Simulation summary

Ca1 Hg1, (110) film, ≈10 Å thick, Hg → Cd substitution at the outermost Hg sites | WC | density of states within about 0.2 eV of the Fermi level: 0.767 states/eV per atom
HfGe in Fm-3m | OFR2 | density of states within about 0.2 eV of the Fermi level: 0.238 states/eV per atom | mean Fermi velocity: 5.306 10⁵ m/s
Ni9 Ti2 Zr1(0001) slab in R-3m, rhombohedral, d_slab = 12.5 Å | HSE | density of states within about 0.2 eV of the Fermi level: 0.211 states/eV per atom
InGe6Te8 in R-3, sheet, 2 layers | r2SCAN+rVV10 | density of states within about 0.2 eV of the Fermi level: 0.524 states/eV per atom
Co2 Y3 in P-3m1, trigonal | DFT-LDA | density of states within about 0.2 eV of the Fermi level: 0.648 states/eV per atom
Co2Si3 in P-3m1, (0001) surface, 13.9 Å film | DFT-LDA | density of states within about 0.2 eV of the Fermi level: 0.526 states/eV per atom | spin polarisation near the Fermi level: 2.00 % | largest spin moment on one atom: 0.262 μB
Ga2 Hf1 Zn2(001) slab in Cmcm, orthorhombic, d_slab = 7.7 Å | GGA-PBEsol | density of states within about 0.2 eV of the Fermi level: 0.515 states/eV per atom
Mn1 Ni2 Zn1(100) slab in I4/mmm, tetragonal, d_slab = 7.5 Å | r²SCAN | density of states within about 0.2 eV of the Fermi level: 0.427 states/eV per atom | spin polarisation near the Fermi level: -30.92 % | largest spin moment on one atom: 4.009 μB
Ba1 In1 O6 Te1 in P312, trigonal | DFT-LDA | density of states within about 0.2 eV of the Fermi level: 1.070 states/eV per atom
Cu2 Nb3 in I4/mmm, tetragonal | r²SCAN | density of states within about 0.2 eV of the Fermi level: 0.604 states/eV per atom
Ag1 Au8 Zn6, (0001) film, thickness t ≈ 11 Å (ordered-cell indices), Cu substitution at the outermost Au sites | r²SCAN (remark: doubtful) | density of states within about 0.2 eV of the Fermi level: 0.292 states/eV per atom
Au2 Mg3 Zn2 in Cmmm, orthorhombic | optPBE-vdW | density of states within about 0.2 eV of the Fermi level: 0.289 states/eV per atom
A15 Fe(001) slab in Pm-3n, cubic, d_slab = 9.4 Å | r2SCAN+rVV10 | density of states within about 0.2 eV of the Fermi level: 0.753 states/eV per atom | spin polarisation near the Fermi level: -59.93 % | largest spin moment on one atom: 3.099 μB
Fe3Pt2Ni in P4/mmm, (110) surface, 7.5 Å film | GGA-PBEsol | density of states within about 0.2 eV of the Fermi level: 1.049 states/eV per atom | spin polarisation near the Fermi level: -57.73 % | largest spin moment on one atom: 3.110 μB
Mg1 Pd4 Sc1 Sn2(11-20) slab in R-3m, rhombohedral, d_slab = 6.8 Å | r2SCAN+SOC (remark: doubtful) | density of states within about 0.2 eV of the Fermi level: 0.479 states/eV per atom
ZrCuAl in P-62m, (10-10) surface, 11.3 Å film | r2SCAN+D3(BJ)-ATM | density of states within about 0.2 eV of the Fermi level: 0.746 states/eV per atom
Au1 Ba1 Ga2 Zn1(100) slab in I-4m2, tetragonal, d_slab = 9.2 Å | PBEsol+D3(BJ) | density of states within about 0.2 eV of the Fermi level: 0.553 states/eV per atom
Al1 Co3(11-20) slab in P-6m2, hexagonal, d_slab = 3.8 Å | WC | density of states within about 0.2 eV of the Fermi level: 1.377 states/eV per atom | spin polarisation near the Fermi level: -55.13 % | largest spin moment on one atom: 1.865 μB
Ta4Ru in I4/m, (110) surface, 15.3 Å film | rev-vdW-DF2 | density of states within about 0.2 eV of the Fermi level: 0.970 states/eV per atom
As2 Cr1 Mo1(010) slab in Pmc2_1, orthorhombic, d_slab = 18.7 Å | r2SCAN+rVV10 | density of states within about 0.2 eV of the Fermi level: 0.739 states/eV per atom
Ta2NbAsP2 in Amm2, (010) surface, 10.0 Å film | vdW-DF2 | density of states within about 0.2 eV of the Fermi level: 0.357 states/eV per atom
rutile VO2(100) slab in P4_2/mnm, tetragonal, d_slab = 11.3 Å | PBEsol+U | density of states within about 0.2 eV of the Fermi level: 0.212 states/eV per atom | spin polarisation near the Fermi level: 100 % | largest spin moment on one atom: 1.433 μB
Au3 Hf2(101) slab in P4/nmm, tetragonal, d_slab = 10.2 Å | GGA-PBEsol | density of states within about 0.2 eV of the Fermi level: 0.643 states/eV per atom
Bi2 P1 Ti6, (10-10) film, thickness t ≈ 12 Å (ordered-cell indices), Ta substitution at the outermost Ti sites | HSE | density of states within about 0.2 eV of the Fermi level: 0.531 states/eV per atom
Ca2BiAs in P4/mmm, (110) surface, 12.5 Å film | r2SCAN+SOC | density of states within about 0.2 eV of the Fermi level: 0.546 states/eV per atom
AgZn2Ga in P4/mmm, (110) surface, 4.8 Å film | r²SCAN | density of states within about 0.2 eV of the Fermi level: 0.269 states/eV per atom
TiMoAl2 in Imm2, (010) surface, 6.3 Å film | HSE (remark: doubtful: the average over energy may be far from the value at the Fermi level itself, and can even change the other way) | density of states within about 0.2 eV of the Fermi level: 0.501 states/eV per atom
W5Mo3 in P4/mmm, (110) surface, 6.7 Å film | WC (remark: doubtful) | density of states within about 0.2 eV of the Fermi level: 0.980 states/eV per atom
Au5Ag, (10-10) film, about 9 Å thick ({11-20} on the underlying hexagonal axes), with Cu for the outermost Au | HSE (remark: doubtful) | density of states within about 0.2 eV of the Fermi level: 0.190 states/eV per atom
C1 Hf2 Zn1(11-20) slab in R-3m, rhombohedral, d_slab = 6.5 Å | HSE | density of states within about 0.2 eV of the Fermi level: 0.525 states/eV per atom
N1 Ni1 Si1 Y1, (100) film, thickness t ≈ 7 Å (ordered-cell indices) | r²SCAN | density of states within about 0.2 eV of the Fermi level: 0.532 states/eV per atom
Mg1 Sc1 Y2, (110) film, ~7 Å thick | HSE | density of states within about 0.2 eV of the Fermi level: 0.975 states/eV per atom